O vacancy in amorphous In–Ga–O with a cation ratio In:Ga of 1:5 (mean over samples, EF = Ec, versus ½O2) was studied in HISS (remark: a learned potential made the glass; not checked against measurements), where its lowest formation energy plus long-range migration barrier (charge +2) equals 5.42 eV.
P incorporated on the B sublattice (P_{B}) in BN in F-43m (charge state q = 0) was studied in PBEsol (remark: from a small supercell, whose images affect the defect strongly), where its distance from P to B (the nearest B) equals 1.91 Å and its stretching force constant between P and B (the nearest B) equals 13.1 eV/Å².
Within ωB97M-V/SMD//B3LYP-D4, the wet-etch step in which aqueous OH⁻ breaks the Ge-Si bond of the SiGe cluster model Ge(GeH3)2(OH)-SiH3 (associative pathway, 3 additional explicit waters, etchant concentration 1 mol/L) (remark: this method missed its lab check) is found to have a Gibbs energy of the product complex relative to the separated reactants (25 °C) of 2.2 kJ/mol.
The removal of one surface atom as MoS(g) on initially bare Mo(110), after adsorbing 14.3 S per nm² (0.84 nm² cell) was studied in r2SCAN+rVV10 (remark: not checked against measurements; a rebuilt layer, which a real surface needn't reach; an upper bound), where its removal energy (at the easiest site found, with any ligands taken from the surface) equals 6.01 eV.
Within vdW-DF2, C6H5NH2 on clean Ti(0001) (adsorbed without dissociation, 0.84/nm²) is found to have a shortest bond from adsorbate C to surface Ti of 2.29 Å.
Within rev-vdW-DF2, solid Ga(CH6N2)(Me)3 (CH6N2 has SMILES CNN) (molecular crystal, space group P21/c, Z = 4 in the primitive cell) is found to have a density of 1.346 g/cm³, a lattice constant along the unique axis of 7.080 Å and a lowest optical phonon wavenumber at Γ of 21 cm-1.
an isolated system of one neutral lanthanum atom and one neutral hafnium atom (most stable electronic state found, E = 0 for the dissociated atoms) was studied in scalar-relativistic LDA (remark: not checked against measurements), where its interaction energy (0.9 Å apart) equals 466.7 eV and its interaction energy (1 Å apart) equals 292.8 eV.
Within HISS, fluorine interstitial (F_i) in amorphous In-Zn oxide with In:Zn = 1:3 (site where it relaxes to a fluoride ion in the -1 charge state, d(F–Zn) = 2.03, 2.09, 2.26 Å, EF = EC, μ_F = ½E(F2)) (remark: a learned potential made the glass; not checked against measurements; one site in one model) is found to have a formation energy (charge -1) of -3.59 eV.
Within PBEsol, the wurtzite polymorph of Zn0.67Mg0.33O with Se substituting for 8.33 of every 100 anions (fully relaxed, single Zn32Mg16O44Se4 SQS) (remark: not checked against measurements) is found to have a lattice constant a of 3.302 Å and a lattice constant c of 5.281 Å.
Within ωB97X-D3(BJ), gaseous EtCp (name: ethylcyclopentadienyl radical) is found to have a shortest C-H bond length of 1.090 Å, a longest C-H bond length of 1.106 Å, a shortest C-C bond length of 1.361 Å and a longest C-C bond length of 1.526 Å.
Within DD-r2SCAN, interstitial Ag in monoclinic HfO2 in P21/c (net spin 0 μB at charge +3 and 1 μB at charge +2) (remark: such values missed their lab check) is found to have a vertical emission energy if radiative (electron capture at charge +3) of 3.93 eV and a vertical photoionization energy (electron release from charge +2) of 6.24 eV.
Within HSE06, Re incorporated on the Ga sublattice (Re_{Ga}) in InGaZnO4 in P2/m (cation-ordered cell, M = 2 μB at charge +2, M = 3 μB at charge +1) (remark: from an extrapolated curve; such values missed their lab check) is found to have a relaxation energy (charge +1, from the geometry of charge +2) of 1.37 eV and a Huang Rhys factor (charge +1, from the geometry of charge +2) of 45.
the reaction CuCl* → Cu* + Cl* on Al-terminated θ-CuAl2(001) precovered with 2.7 Al per nm² (periodic surface cell of 1.46 square nanometres) was studied in harmonic transition-state theory on rev-vdW-DF2 (remark: this method missed its lab check on clean surfaces' barriers; the saddle has no imaginary mode on a rigid slab), where its log10 of the backward rate constant in s⁻¹ (300 °C, per site at unit coverages) equals 8.6 and its log10 of the reaction probability per collision from the gas (300 °C) equals 0.0.
tetragonal P42/nmc Hf0.5Zr0.5O2 with Ta substituting 6.25% of the cation sites and N substituting 3.12% of the anion sites (fully relaxed, single Hf15Zr15Ta2O62N2 SQS) was studied in HSE06 (remark: the same calculation in r2SCAN+rVV10 missed its lab check; the tetragonal cell is distorted, and is tetragonal only on average; the cell is held, and may deform if free; functionals disagree widely), where its mean static permittivity (at fixed strain) equals 35.4, its lowest principal static permittivity (at fixed strain) equals 19.5, its middle principal static permittivity (at fixed strain) equals 38.5 and its highest principal static permittivity (at fixed strain) equals 48.2.
Within rev-vdW-DF2, CpH adsorbed on N-terminated ε-TaN(10-11) (remark: this method missed its lab check on binding energies) is found to have a harmonic free energy of adsorption at 10 Pa (200 °C) of -1.29 eV, a harmonic free energy of adsorption at 10 Pa (300 °C) of -0.99 eV and a harmonic free energy of adsorption at 10 Pa (400 °C) of -0.70 eV.
amorphous indium gallium zinc oxide (In:Ga:Zn = 1:1:2 in atomic ratio) with interstitial hydrogen (mean over 3 sites with 3 Zn around the hydroxyl's O) was studied in HSE06 (remark: a learned potential made the glass; not checked against measurements), where its lowest single-hop barrier (charge +1, the proton moves to another O) equals 0.65 eV.
Within rev-vdW-DF2 on r2SCAN+rVV10 geometries, the reaction Si-O + H2O → Si-OH + H-O of one molecule with one Si-O bond in low-density a-SiO2 (for one representative 1.63 Å Si–O bond, attacked Si coordinated by 4 O, leaving O by 2 Si, Si–O–Si angle 136°) (remark: barely checked against measurements; the glass is a bond-switching model; probably about 0.2 eV too low, to judge by coupled cluster on molecules) is found to have a transition-state energy (relative to the free gas and the empty glass) of 1.32 eV and an activation barrier (from the molecule's lowest state beside the bond) of 1.34 eV.
Within r2SCAN, InAs (F-43m) with Si on 6.25% of the As sites (1.1×10²¹ cm⁻³) (periodic array of neutral dopants, at the undoped r2SCAN+rVV10 lattice, no spin-orbit coupling) (remark: the same calculation in HSE06 missed its lab check) is found to have a calculated change in the band gap (undoped host with as many holes in jellium) of 0.021 eV, a rise of the absorption edge (undoped host with as many holes in jellium) of 0.573 eV, an optical effective mass (undoped host with as many holes in jellium) of 0.504 m_e and a unscreened plasma energy (undoped host with as many holes in jellium) of 1.74 eV.
the reaction hfac* + NH3* → Hhfac* + NH2* on Cu(111) (Hhfac: hexafluoroacetylacetone (enol), hfac: hexafluoroacetylacetonate) was studied in r2SCAN+rVV10//rev-vdW-DF2 (remark: the same calculation in rev-vdW-DF2 missed its lab check; a lower minimum lies just before the saddle), where its activation barrier from the separately adsorbed reactants equals 1.00 eV.
Within rev-vdW-DF2, CHCCHCCH adsorbed on Si-terminated PtSi(011) (axes b < a < c) is found to have a net Bader charge on the adsorbate of -1.88 e, a work function change on adsorption (one adsorbate per 1.58 nm²) of -0.35 eV and a highest harmonic wavenumber of the adsorbate of 3029 cm-1.
Within HSE06, the vacancy-F pair (V_{Ga}–F_{O}) in monoclinic Ga2O3 (charge 0, spin 1, on the Ga site with 4 O at a mean 1.84 Å and the O site with 3 Ga at a mean 1.91 Å, about C1 symmetry, nucleus: O with 3 Ga at 1.87 to 2.01 Å, 3.18 Å from the atom with the most spin) (remark: the sign means little, as η is near 1) is found to have a quadrupole coupling eQVzz/h of ¹⁷O of -5.70 MHz and a field-gradient asymmetry η of 0.92.
Within scalar-relativistic MP2, an isolated system of one neutral phosphorus atom and one neutral bismuth atom (most stable electronic state found, E = 0 for the dissociated atoms) (remark: not checked against measurements) is found to have an interaction energy (0.5 Å apart) of 1831.6 eV, an interaction energy (0.6 Å apart) of 1047.4 eV, an interaction energy (0.7 Å apart) of 631.6 eV, an interaction energy (0.8 Å apart) of 386.4 eV and an interaction energy (0.9 Å apart) of 241.2 eV.
Within binary-encounter-Bethe (BEB) theory on Hartree-Fock orbitals with an ωB97M-V threshold, gaseous ZnEt2(NMe3) (name: diethyl(trimethylamine)zinc) (remark: not checked against measurements) is found to have a peak total electron-impact ionization cross section of 24.8 Å² and an electron energy at the peak of the ionization cross section of 76 eV.
The reaction MoOF4 → MoOF3* + F* at a full inhibitor layer of acetic acid (bound by AcOH → C2H3O2* + ½ H2; 5.6 per nm²) on clean TiN(100) (supercell area 1.78 nm², p_gas = 10 Pa) was studied in transition-state theory on rev-vdW-DF2//r2SCAN+rVV10 (remark: not checked against measurements; each molecule is taken to wait as the bound ion; from a constrained structure, not a true saddle; its electronic state is in doubt; the adsorbed precursor is ionized, so this holds only at about one per cell; the inhibitors move aside, over an unknown barrier; with estimated vibrations), where its log10 of the rate constant of the reaction from the adsorbed state in s⁻¹ (400 °C) equals 1.4.